With HSE06-D3(BJ)//r2SCAN+rVV10 with a ωB97M-V cluster correction, we obtain for the etch step (*O)SiF3 + HCOOH(g) → *OH + SiF3(OCHO)(g) (HCOOH breaking the last Si-O back bond; once the site has reacted with 2 HF) on (101)-oriented α-cristobalite SiO$_{2}$ with 4.9 single surface silanol groups per square nanometer (1.63 nm² cell) (remark: not checked against measurements) a reactant adsorption energy (negative if bound) of -0.71 eV, a reaction energy from separated reactants to separated products of 0.59 eV, an energy of reaction from infinitely separated reactants to surface-bound products prior to desorption of -0.11 eV and a desorption energy of the gas-phase product of 0.69 eV.